DFT results

| Compound | Symmetry | Theory | Result |
|---|---|---|---|
| MgBi2O6 (magnesium bismuth oxide) | #113 | SevenNet-0 (machine-learned potential) | Voigt–Reuss–Hill shear modulus 43.38 GPa; VRH-averaged elastic modulus E 115.0 GPa; single-crystal elastic constant C11 135.9 GPa; single-crystal elastic constant C12 93.71 GPa; single-crystal elastic constant C13 83.55 GPa; single-crystal elastic constant C33 206.5 GPa |
| Sr8TiRuO12 | R-3 | GGA-PBEsol | magnetic moment per atom 0.09 μB/atom |
| Al3NP2 | #156 | rSCAN | V/N 16.9 Å3/atom |
| FeNi8Cu2 | C2/m | r2SCAN-L | density of states within about 0.4 eV of the Fermi energy 0.972 states/eV per atom; degree of spin polarisation around E_F -59.29 %; maximum spin magnetic moment on a single atom 2.857 μ_B |